C15b CaMgNi₄ by r2SCAN => states at the Fermi level 0.71 per eV per atom
MnIn₄SnSe₈ (space group R3m) by r2SCAN+rVV10 => net magnetic moment 0.35 μB/atom
Sr₂PdGa₃Al₄ (space group P4̄m2) by r2SCAN => mean Bader basin volume (Sr) 19.0 Å³, mean Bader basin volume (Pd) 28.1 Å³, mean Bader basin volume (Ga) 29.0 Å³, mean Bader basin volume (Al) 13.6 Å³
Mg₃In₁₂Sn (space group P4/mmm) by r2SCAN => permittivity at 633 nm (ε1) -43, permittivity at 633 nm (ε2) 15
GdY2Mg3Ru2Pt (space group Amm2) by r2SCAN => volume 20.6 Å³/atom
Cs₃Ag₂O₄ (space group Cmcm) by r2SCAN => mean Bader basin volume (Cs) 35.1 Å³, mean Bader basin volume (Ag) 19.3 Å³, mean Bader basin volume (O) 15.3 Å³
Pa2ScB6C3 (space group P6/mmm) by r2SCAN => formation energy -0.66 eV/atom
Ba₃BiRu₂O₉ (space group P3̄m1) by r2SCAN => formation energy -2.03 eV/atom